## ZrCuPb (space group P63/mmc), +2.4% (0001) biaxial strain
r²SCAN results
density of states within about 0.2 eV of the Fermi level: 0.385 states/eV per atom

## ScInAl2N4 (space group P3m1), -2.25% biaxial strain in (11-20), no Poisson relaxation
GGA-PBE results
lowest optical phonon at the zone centre (negative if imaginary): 79.94 cm⁻¹
mean electronic relative permittivity: 5.820
long-wavelength refractive index (mean over directions): 2.413

## L10 iron platinum (space group P4/mmm), +1.5% (001) biaxial strain
GGA-PBEsol results
strain normal to the (001) plane: -1.594 %

## FeCoZnSi (space group F-43m), pressure: 9 GPa
GGA-PBE results
calculated band gap: 0.0 eV